Simulation summary

compound	symmetry	system	functional	remark	result	observed
CsKH6SnO6	R3	+1% biaxial strain in the (0001) plane	DFT (PBE)	doubtful	harmonic average of the effective mass of holes over crystal directions 3.501 m0	-
cinnabar (mercury sulfide)	P3221	-	PBE+D3(BJ)	-	harmonic average of the effective mass of holes over crystal directions 1.058 m0; polycrystalline shear modulus in the Voigt-Reuss-Hill approximation 13.96 GPa; modulus of elasticity (Hill average) 34.56 GPa; C11 37.18 GPa; C12 8.60 GPa	C11 = 35.36 GPa (cinnabar, single crystal), C12 = 7.02 GPa (α (cinnabar), single crystal, constant electric field)
InGaAl2N4	P-42m	+4.5% biaxial strain in the (100) plane	DFT-LDA	-	harmonic average of the effective mass of holes over crystal directions 0.454 m0; strain energy 30.71 meV/atom; direction-averaged in-plane stress σip (positive for tension) 9.059 GPa	-
GaScSi2O7	C2	-	DFT (PBE)	doubtful	harmonic average of the effective mass of holes over crystal directions 2.236 m0	-
Na3CuBr4	P-43m	-	PW91	doubtful	harmonic average of the effective mass of holes over crystal directions 4.591 m0	-
ScCu2InO4	C2/m	-	DFT (PBEsol)	doubtful	harmonic average of the effective mass of holes over crystal directions 3.615 m0	-
gamma-lithium orthovanadate	-	-	DFT (PBEsol)	doubtful	harmonic average of the effective mass of holes over crystal directions 3.940 m0	-
Tl2InSbS4	P-42c	-	r2SCAN meta-GGA	-	harmonic average of the effective mass of holes over crystal directions 0.653 m0	-
Pb6S5Se	P-3m1	+4.5% biaxial strain in the (0001) plane, other dimensions held	r2SCAN meta-GGA	-	harmonic average of the effective mass of holes over crystal directions 0.203 m0	-
Ba3Sn2	P43212	-1.5% strain along [001], no Poisson relaxation	PBE+D3(BJ)	-	harmonic average of the effective mass of holes over crystal directions 0.773 m0	-
Sr2ScS3F	I4mm	P = 1.5 GPa	revPBE	doubtful	harmonic average of the effective mass of holes over crystal directions 0.600 m0	-
Ga5P4As	Imm2	-	RPBE	-	harmonic average of the effective mass of holes over crystal directions 0.192 m0	-
Ga5AlP6	Cm	+1% biaxial strain in the (001) plane	DFT (PBE)	-	harmonic average of the effective mass of holes over crystal directions 0.238 m0	-
GeSiO4	Cmmm	uniaxial strain ε = +3% along [100]	r2SCAN meta-GGA	-	harmonic average of the effective mass of holes over crystal directions 1.323 m0; strain energy 10.96 meV/atom; uniaxial stress σ (positive in tension) 13.80 GPa	-
Ca5ZnO6	P-6m2	+1.5% biaxial strain in the (0001) plane	DFT (PBE)	-	harmonic average of the effective mass of holes over crystal directions 3.477 m0; strain energy 3.043 meV/atom; direction-averaged in-plane stress σip (positive for tension) 2.174 GPa	-
AlB2N3	Cm	ε_biax = +1.2% in the (001) plane	rev-vdW-DF2	-	harmonic average of the effective mass of holes over crystal directions 1.085 m0; strain energy 4.902 meV/atom; direction-averaged in-plane stress σip (positive for tension) 7.555 GPa	-
InGaO3	R3c	+1.5% biaxial strain in the (11-20) plane	DFT (PBE)	doubtful	harmonic average of the effective mass of holes over crystal directions 1.545 m0	-
Ba4Y2ScGaSe10	Cm	-	DFT (PBEsol)	-	harmonic average of the effective mass of holes over crystal directions 0.436 m0	-
Pb2HfZrO6	R3m	-	DFT (PBEsol)	-	harmonic average of the effective mass of holes over crystal directions 0.838 m0; polycrystalline shear modulus in the Voigt-Reuss-Hill approximation 60.73 GPa; modulus of elasticity (Hill average) 158.9 GPa; C11 246.9 GPa; C12 106.8 GPa	-
SnSi4C5	R3m	-	DFT (PBE)	-	harmonic average of the effective mass of holes over crystal directions 0.606 m0; polycrystalline shear modulus in the Voigt-Reuss-Hill approximation 150.4 GPa; modulus of elasticity (Hill average) 356.2 GPa; C11 405.1 GPa; C12 93.99 GPa	-
Sr3SnZr2O9	Cmmm	P = 12 GPa	DFT (PBEsol)	doubtful	harmonic average of the effective mass of holes over crystal directions 1.134 m0	-
YNbO4	P-4m2	at 10 GPa	DFT (PBEsol)	-	harmonic average of the effective mass of holes over crystal directions 1.295 m0	-
Na5AgF6	P2/m	-	DFT (PBEsol)	doubtful	harmonic average of the effective mass of holes over crystal directions 8.720 m0	-
Hf4S7Se	P3m1	-	PBE+D3(BJ)	-	harmonic average of the effective mass of holes over crystal directions 0.306 m0	-